DFT results

At the ωB97X-D3(BJ) level, the protolytic ligand substitution of ScBr3(g) with CH3CH(CH3)OH(g) that produces Sc(CH3CH(CH3)O)Br2(g) and releases HBr(g) shows a length of the new scandium–oxygen bond in the first reaction product of 1.81 Å, a Mayer bond index for the Sc-O bond formed in the first product of 1.08, a q_Hirshfeld(Sc) in product 1 of 0.66 e, an interatomic distance R(H-Br) of the newly created bond in the second product of 1.42 Å and a second-product Mayer bond order for the newly created H–Br bond of 0.99.